Ga10Co2U2H in Cm, ISPIN = 1 by r2SCAN → density 9.07 g/cm³, cohesive energy 3.67 eV/atom, states at Fermi level 0.514 per eV per atom
lanthanum tungsten nitride in Pna21 by r²SCAN+rVV10 → density 9.44 g/cm³, energy above competing phases 6 meV/atom, cohesive energy 6.69 eV/atom
Ga2Be2S5 in P-4 by r²SCAN+rVV10 → density 3.24 g/cm³, energy above competing phases 43 meV/atom, cohesive energy 4.22 eV/atom
Ga3Cu4TlCl16 in C222 by r2SCAN → density 3.28 g/cm³, energy above competing phases 59 meV/atom, cohesive energy 2.96 eV/atom
perovskite potassium tantalate by r2SCAN → density 7.01 g/cm³, energy above competing phases -86 meV/atom, cohesive energy 6.39 eV/atom [measured: density = 7.012 g/cm³ (cubic perovskite)]
K2TiS3 in C2/c by r²SCAN+rVV10 → density 2.37 g/cm³, energy above competing phases -37 meV/atom, cohesive energy 4.27 eV/atom
Ruddlesden–Popper Cd2Cs3Cl7 by r2SCAN → density 3.79 g/cm³, energy above competing phases -1 meV/atom, cohesive energy 2.97 eV/atom
Be4TeSe3 in R3m by vdW-DF-cx → density 4.50 g/cm³, energy above competing phases 33 meV/atom
Ga3RuSc in Pm-3m by r2SCAN → density 7.36 g/cm³, energy above competing phases -30 meV/atom, cohesive energy 4.38 eV/atom, states at Fermi level 0.30 per eV per atom
Pt17Ag4Ge3 in P-1 by r2SCAN → density 17.60 g/cm³, energy above competing phases 29 meV/atom, cohesive energy 5.15 eV/atom, states at Fermi level 0.67 per eV per atom
Th3In5Po2 in I4/mmm by r2SCAN → density 9.57 g/cm³, cohesive energy 4.07 eV/atom, states at Fermi level 0.371 per eV per atom
BaLuInO4 in Pnma by r2SCAN → density 8.01 g/cm³
cubic tantalum carbide by r²SCAN+rVV10 → density 14.50 g/cm³, energy above competing phases -39 meV/atom, cohesive energy 8.75 eV/atom, states at Fermi level 0.30 per eV per atom [measured: density = 14.5 g/cm³ (cubic, 293 K), cohesive energy = 8.485 eV per atom (NaCl-type)]
Cu2LuSi2 in I4/mmm by r2SCAN → density 7.92 g/cm³, energy above competing phases -77 meV/atom, cohesive energy 4.86 eV/atom, states at Fermi level 0.19 per eV per atom
CsCl-type MgSc by r2SCAN → density 2.47 g/cm³, cohesive energy 2.91 eV/atom, states at Fermi level 1.013 per eV per atom
rock-salt yttrium monosulfide by r2SCAN → density 4.76 g/cm³, cohesive energy 5.80 eV/atom, states at Fermi level 0.448 per eV per atom [measured: density = 4.92 g/cm³ (cubic)]
Lu2Pt2Cu in P4/mbm by r2SCAN → density 13.63 g/cm³, energy above competing phases 142 meV/atom, cohesive energy 5.75 eV/atom, states at Fermi level 0.43 per eV per atom
cadmium iodate in C2/c by r²SCAN+rVV10 → density 6.02 g/cm³, energy above competing phases 29 meV/atom, cohesive energy 2.99 eV/atom [measured: Cd(IO3)2 (phase not stated): density = 6.48 g/cm³ (298 K)]
germanium disulfide in P42/nmc by r²SCAN+rVV10 → density 3.42 g/cm³, energy above competing phases 26 meV/atom, cohesive energy 3.78 eV/atom [measured: GeS2 (orthorhombic, Fdd2): density = 2.94 g/cm³ (287 K); GeS2 (phase not stated): cohesive energy = 3.63 eV per atom (heats of formation)]
Hg(HF)(AsF6)2 in P21/c by r2SCAN → density 4.27 g/cm³, energy above competing phases -12 meV/atom, cohesive energy 3.27 eV/atom
Re3LaB2 in P6/mmm by PBE → density 13.75 g/cm³, energy above competing phases 212 meV/atom, cohesive energy 6.77 eV/atom, states at Fermi level 0.85 per eV per atom
RbYO2 in P63/mmc by r2SCAN → density 5.02 g/cm³, energy above competing phases -117 meV/atom, cohesive energy 5.59 eV/atom
Na3CH2Cl3 in Cmme by r2SCAN → density 2.02 g/cm³, energy above competing phases 24 meV/atom, cohesive energy 3.60 eV/atom
cesium calcium phosphate in R3 by r²SCAN+rVV10 → density 3.03 g/cm³, energy above competing phases 79 meV/atom, cohesive energy 5.39 eV/atom